Formula	Space group	Functional	Volume [Å³/atom]
Ga₃RhSc₃Si₂	P6̄2m, No. 189	DFT-PBEsol	16.4